First-principles data

An O atom (bonded to 2 Ga and 1 Zn; to 1 Ga and 3 Zn without the defect; 3.95 Å from the defect) at an O vacancy (charge +2; the missing O was bonded to 1 In, 1 Ga and 1 Zn; nearest metals In at 2.1 Å, Zn at 2.2 Å, Ga at 2.4 Å, Zn at 2.9 Å and Zn at 3.0 Å) in amorphous InGaZnO4 was studied in LAK on r2SCAN geometries (remark: such values missed their lab check; a learned potential made the glass), where its quadrupole coupling C_Q of ¹⁷O equals 3.85 MHz.